| crystal | system | method | remark | Fermi-level density of states of cation layer 1 [per eV per cation] | Fermi-level density of states of cation layer 2 [per eV per cation] | Fermi-level density of states of cation layer 3 [per eV per cation] | Fermi-level density of states of cation layer 4 [per eV per cation] | Fermi-level density of states of cation layer 5 [per eV per cation] | Fermi-level density of states of cation layer 6 [per eV per cation] |
|---|---|---|---|---|---|---|---|---|---|
| FE BaTiO3 (tetragonal, P4mm, (001) orientation) contacted on both sides by TiC(001) electrodes shorted together | 16 cation planes thick, ending in TiO2 below and BaO above, rock-salt TiC strained to fit the film, abrupt single-domain model, polarized toward the top interface, planes counted from the interface that the polarization points away from | r²SCAN+rVV10 | not checked against measurements; the electrode is strained by up to 8.2% | 0.091 | 0.0016 | 0.0046 | 7.9e-05 | 0.00023 | 3.9e-06 |